ordered W0.5Mo0.5Te1.75Se0.25 in Pm, no. 6 by rVV10 -> Voigt–Reuss–Hill shear modulus 25.88 GPa, E_VRH 64.14 GPa, highest Γ-point phonon frequency of the simulation cell 284.8 cm^-1, mixing energy relative to WMoSe4 and WMoTe4 in the P-6m2 structure 12.34 meV per atom, Poisson's ratio (Voigt–Reuss–Hill average) 0.239